First-principles data

[r2SCAN] amorphous In-Ga-Zn oxide (In:Ga:Zn = 2:1:2), metal with a share of the trapped electrons at an O vacancy (charge 0) (remark: such values missed their lab check, which had only other elements; a learned potential made the glass; some sites may ionize in a larger cell): size of the quadrupole coupling C_Q of ¹¹⁵In (mean over the 5 sites where it's bonded to 5 O) = 149 MHz